LDA predicts that P42/nmc ZrO$_{2}$ containing 6.25 cation% La, 6.25 cation% Gd and compensating vacancies on 3.12% of O sites (stress-free, Zr$_{28}$La$_{2}$Gd$_{2}$O$_{62}$ SQS supercell, one configuration) (remark: not checked against measurements) has a mean optical permittivity of 5.44.
r²SCAN gives polar orthorhombic (Pca21) HfO2 with Al on 12.5% of the cation sites, Ce on 6.25% of the cation sites and compensating vacancies on 3.12% of the O sites (stress-free, one quasi-random Hf26Al4Ce2O62 cell) (remark: not checked against measurements; the cell is held, and may deform if free) a mean optical permittivity of 4.68.
HSE gives cation-codoped polar orthorhombic HfO$_{2}$ containing Al (6.25% of cation sites) and Ta (6.25% of cation sites) (stress-free, Hf$_{28}$Al$_{2}$Ta$_{2}$O$_{64}$ SQS supercell, one configuration) (remark: not checked against measurements) a mean optical permittivity of 4.41.
r²SCAN gives cation-codoped polar orthorhombic ZrO$_{2}$ containing La (3.12% of cation sites) and Ta (3.12% of cation sites) (stress-free, Zr$_{30}$LaTaO$_{64}$ SQS supercell, one configuration) (remark: not checked against measurements) a mean optical permittivity of 5.04.
r²SCAN+rVV10 gives tetragonal (P42/nmc) ZrO2 with Al on 6.25% of the cation sites and F on 3.12% of the anion sites (stress-free, one quasi-random Zr30Al2O62F2 cell) (remark: not checked against measurements) a mean optical permittivity of 4.92.
GGA-PBEsol gives Sc-doped m-HfO$_{2}$ (P21/c), 6.25 cat% Sc, with 1.56% compensating O vacancies (stress-free, Hf$_{30}$Sc$_{2}$O$_{63}$ SQS supercell, one configuration) (remark: not checked against measurements) a mean optical permittivity of 4.91.
GGA-PBEsol predicts that monoclinic P21/c ZrO$_{2}$ co-doped with Ca (6.25%) and W (6.25%) on the cation sublattice (stress-free, Zr$_{28}$Ca$_{2}$W$_{2}$O$_{64}$ SQS supercell, one configuration) (remark: not checked against measurements) has a mean optical permittivity of 5.38.
HSE predicts that polar Pca2₁ ZrO$_{2}$ with cation-site V and anion-site N fractions of 12.5% and 6.25% respectively (stress-free, Zr$_{28}$V$_{4}$O$_{60}$N$_{4}$ SQS supercell, one configuration) (remark: not checked against measurements; the polar phase is strongly distorted; a more distorted form of the stress-free polar phase is lower) has a mean optical permittivity of 4.91.
HSE predicts that the polar Pca2₁ phase of Hf$_{0.75}$Zr$_{0.25}$O$_{2}$ with 6.25 cat.% Sc and compensating vacancies on 1.56% of O sites (stress-free, Hf$_{23}$Zr$_{7}$Sc$_{2}$O$_{63}$ SQS supercell, one configuration) (remark: not checked against measurements) has a mean optical permittivity of 4.44.
HSE gives Lu+Nb co-substituted Hf$_{0.5}$Zr$_{0.5}$O$_{2}$ with the tetragonal P42/nmc structure (cation-site fractions: 12.5% Lu, 12.5% Nb) (stress-free, Hf$_{12}$Zr$_{12}$Lu$_{4}$Nb$_{4}$O$_{64}$ SQS supercell, one configuration) (remark: not checked against measurements) a mean optical permittivity of 4.61.
GGA-PBEsol gives monoclinic P21/c HfO$_{2}$ co-doped with Sc (6.25%) and Nb (6.25%) on the cation sublattice (stress-free, Hf$_{28}$Sc$_{2}$Nb$_{2}$O$_{64}$ SQS supercell, one configuration) (remark: not checked against measurements) a mean optical permittivity of 5.09.
r²SCAN+rVV10 predicts that monoclinic (P21/c) ZrO2 with Gd on 12.5% of the cation sites, Ge on 6.25% of the cation sites and compensating vacancies on 3.12% of the O sites (stress-free, one quasi-random Zr26Gd4Ge2O62 cell) (remark: not checked against measurements) has a mean optical permittivity of 4.68.
LDA predicts that Gd-doped tetragonal (P42/nmc) ZrO$_{2}$ with Gd on 12.5% of cation sites and compensating vacancies on 3.12% of O sites (epitaxial constraint: polar phase (111), biaxial strain 0%, orientation of lowest energy for this phase, 1 SQS, Zr$_{28}$Gd$_{4}$O$_{62}$) (remark: not checked against measurements; the tetragonal cell is distorted, and is tetragonal only on average) has a mean optical permittivity of 5.40.
r²SCAN predicts that P42/nmc Hf$_{0.5}$Zr$_{0.5}$O$_{2}$ containing 6.25 cation% La, 6.25 cation% Ga and compensating vacancies on 3.12% of O sites (stress-free, Hf$_{14}$Zr$_{14}$La$_{2}$Ga$_{2}$O$_{62}$ SQS supercell, one configuration) (remark: not checked against measurements; the tetragonal cell is distorted, and is tetragonal only on average; the cell is held, and may deform if free) has a mean optical permittivity of 4.78.
r²SCAN+rVV10 gives Sn-substituted HfO$_{2}$ with the tetragonal P42/nmc structure and an Sn cation fraction of 6.25% (epitaxial constraint: polar phase (111), biaxial strain -2%, orientation of lowest energy for this phase, 1 SQS, Hf$_{30}$Sn$_{2}$O$_{64}$) (remark: not checked against measurements; the tetragonal cell is distorted, and is tetragonal only on average) a mean optical permittivity of 4.62.
HSE predicts that Sc+Ta co-substituted HfO$_{2}$ with the tetragonal P42/nmc structure (cation-site fractions: 6.25% Sc, 6.25% Ta) (stress-free, Hf$_{28}$Sc$_{2}$Ta$_{2}$O$_{64}$ SQS supercell, one configuration) (remark: not checked against measurements; the tetragonal cell is distorted, and is tetragonal only on average; the cell is held, and may deform if free) has a mean optical permittivity of 4.47.